Simulation summary

[TM] orthorhombic Y4PtAl3 [Pmm2], biaxial ε∥ = -1.5%, (010) plane: density of states within about 0.2 eV of the Fermi level = 0.807 states/eV per atom
[HSEsol+SOC] tetragonal AgInGa5 [P4/mmm], biaxial ε∥ = -2.4%, (110) plane: density of states within about 0.2 eV of the Fermi level = 0.261 states/eV per atom, energy relative to the unstrained cell = 1.840 meV/atom, mean in-plane stress, positive in tension = -0.731 GPa
[SOGGA11] ThBi [Pm-3m]: density of states within about 0.2 eV of the Fermi level = 0.991 states/eV per atom, mean Fermi velocity = 3.984 10⁵ m/s, shear modulus (Hill average) = 24.71 GPa, Young's modulus (Hill average) = 67.32 GPa, elastic constant C11 = 97.65 GPa, elastic constant C12 = 73.31 GPa
[TPSS] trigonal HfZrSnS6 [P3m1]: density of states within about 0.2 eV of the Fermi level = 0.374 states/eV per atom
[r2SCAN] Cu3NiTe4 [P-43m], on the lattice of Cu3ZnTe4: density of states within about 0.2 eV of the Fermi level = 0.636 states/eV per atom
[r2SCAN] rhombohedral Sc4Ag2HgAl [R-3m], in the Sc4Ag2ZnAl lattice: density of states within about 0.2 eV of the Fermi level = 0.697 states/eV per atom, shear modulus (Hill average) = 36.47 GPa, Young's modulus (Hill average) = 97.65 GPa, elastic constant C11 = 169.6 GPa, elastic constant C12 = 73.92 GPa, elastic constant C13 = 58.14 GPa
[r2SCAN+D3(BJ)] orthorhombic Ag3Pd5 [Imm2]: density of states within about 0.2 eV of the Fermi level = 0.803 states/eV per atom
[r2SCAN-L] tetragonal TaW4Cr4 [I4/mmm]: density of states within about 0.2 eV of the Fermi level = 0.538 states/eV per atom
[rev-vdW-DF2] trigonal Pt2ZnGe2 [P-3m1], at 4 GPa: density of states within about 0.2 eV of the Fermi level = 0.414 states/eV per atom
[HSE06+D3(BJ)] tetragonal Hf3Te2 [I4/mmm], biaxial ε∥ = +1.2%, (001) plane: density of states within about 0.2 eV of the Fermi level = 0.326 states/eV per atom, energy relative to the unstrained cell = 5.553 meV/atom, mean in-plane stress, positive in tension = 3.095 GPa
[PBEsol] monoclinic TiNbGe2Si2 [C2], under uniaxial strain of -0.8% in the [010] direction: density of states within about 0.2 eV of the Fermi level = 0.280 states/eV per atom, energy relative to the unstrained cell = 0.972 meV/atom, uniaxial stress, positive in tension = -2.346 GPa
[r2SCAN] tetragonal Ni3ZnAl2 [P4/mmm]: density of states within about 0.2 eV of the Fermi level = 0.448 states/eV per atom
[PBEsol] rhombohedral V4IrNi3 [R-3m]: density of states within about 0.2 eV of the Fermi level = 1.161 states/eV per atom, spin polarisation near the Fermi level = -18.41 %, largest spin moment on one atom = 0.445 μB
[HSE06] Zr2PdLi3Al2 [P3m1] (remark: doubtful: this method may have relaxed the cell to another structure than the given one): density of states within about 0.2 eV of the Fermi level = 0.294 states/eV per atom
[r2SCAN+rVV10] tetragonal Hf8Cr [I4/mmm]: density of states within about 0.2 eV of the Fermi level = 1.400 states/eV per atom
[r2SCAN+SOC] tetragonal CaRuC [P4/nmm], at 4.5 GPa: density of states within about 0.2 eV of the Fermi level = 0.482 states/eV per atom
[LDA] tetragonal Ca2ScAg4Ge3 [P-4m2]: density of states within about 0.2 eV of the Fermi level = 0.427 states/eV per atom
[r2SCAN] orthorhombic Sb4SeTe5 [Imm2], at 3 GPa: density of states within about 0.2 eV of the Fermi level = 0.604 states/eV per atom
[PBEsol] tetragonal Mo4Zr [I4/m]: density of states within about 0.2 eV of the Fermi level = 0.552 states/eV per atom
[LDA] trigonal Nb4V2Mo3 [P-3m1]: density of states within about 0.2 eV of the Fermi level = 1.031 states/eV per atom
[r2SCAN] monoclinic Ge2Sn3C3 [Pm], under uniaxial strain of -0.75% in the [100] direction: density of states within about 0.2 eV of the Fermi level = 0.042 states/eV per atom, energy relative to the unstrained cell = 0.439 meV/atom, uniaxial stress, positive in tension = -0.973 GPa
[LDA] rhombohedral AsSb2Te4 [R-3m]: density of states within about 0.2 eV of the Fermi level = 0.512 states/eV per atom, shear modulus (Hill average) = 14.10 GPa, Young's modulus (Hill average) = 38.75 GPa, elastic constant C11 = 73.26 GPa, elastic constant C12 = 47.95 GPa, elastic constant C13 = 39.33 GPa
[LAK] Ni4BPb [P4/mmm]: density of states within about 0.2 eV of the Fermi level = 0.576 states/eV per atom
[TPSS] Zr2C [P-3m1]: density of states within about 0.2 eV of the Fermi level = 0.704 states/eV per atom, mean Fermi velocity = 2.900 10⁵ m/s